* BaNi2Ge (11-20) surface (R-3m), 4.1 Å slab: vdW-DF (remark: doubtful) vacuum work function 2.43 eV
* HfPdCu (110) surface (P4/mmm), 4.7 Å slab: hybrid DFT (HSE06) vacuum work function 4.01 eV
* LiAuP2 (010) surface (C2/m), 14.5 Å slab: DFT (LDA) vacuum work function 4.98 eV
* CoAgCu5 (11-20) surface (R3m), 3.9 Å slab: DFT (PBEsol) vacuum work function 4.50 eV